When Al_V⁰ in D022 vanadium trialuminide (36-atom cell) is calculated with DFT (PBE), the near-Fermi-level density of states (DOS, window half-width ≈ 0.4 eV) is 0.377 states/eV per atom.
We ran PW91 on V_Ti⁰ in BeTiB (beryllium titanium boride) (P-6m2) (24-atom cell) and found that its near-Fermi-level density of states (DOS, window half-width ≈ 0.4 eV) is 0.488 states/eV per atom.
We ran DFT (PBEsol) on N_C in NbWCSi (Pmm2) (12.5% N) and found that its near-Fermi-level density of states (DOS, window half-width ≈ 0.4 eV) is 0.425 states/eV per atom.
When V_Na⁰ in Na-Ag compound NaAg2 (Fd-3m) (24-atom cell) is calculated with r2SCAN meta-GGA, the near-Fermi-level density of states (DOS, window half-width ≈ 0.4 eV) is 0.274 states/eV per atom.
We ran rev-vdW-DF2 on Br_Te (site 4 of 5) in Ge2BiGaTe5 (P3m1) (5% Br) and found that its near-Fermi-level density of states (DOS, window half-width ≈ 0.4 eV) is 0.374 states/eV per atom.
When the Li-Pd-Sn compound LiPd2Sn (Fm-3m) is calculated with DFT-LDA, the near-Fermi-level density of states (DOS, window half-width ≈ 0.4 eV) is 0.416 states/eV per atom.
We ran DFT (PBE) on Pt_i⁰ in PtPdTe4 (platinum palladium telluride) (P2/m) (24-atom cell) and found that its near-Fermi-level density of states (DOS, window half-width ≈ 0.4 eV) is 0.444 states/eV per atom.
We ran GFN1-xTB (tight binding) on a sheet of TiSnW2S4Se4 and found that its near-Fermi-level density of states (DOS, window half-width ≈ 0.4 eV) is 0.463 states/eV per atom.
We ran DFT (PBE) on GaAlPSb (R3m) and found that its near-Fermi-level density of states (DOS, window half-width ≈ 0.4 eV) is 0.050 states/eV per atom.
When V_Zr⁰ in Hf3ZrN4 (hafnium zirconium nitride) (Pm-3m) (32-atom cell) is calculated with DFT (PBE), the near-Fermi-level density of states (DOS, window half-width ≈ 0.4 eV) is 0.307 states/eV per atom.
We ran r2SCAN meta-GGA on O substituting for C in Mo3CP2 (R32) (1 in 4) and found that its near-Fermi-level density of states (DOS, window half-width ≈ 0.4 eV) is 0.522 states/eV per atom.
We ran DFT-LDA on In_Ag (next to 9 Ag and 3 Al) in Ag-Al compound Ag4Al (R-3m) (6.25% In) and found that its near-Fermi-level density of states (DOS, window half-width ≈ 0.4 eV) is 0.293 states/eV per atom.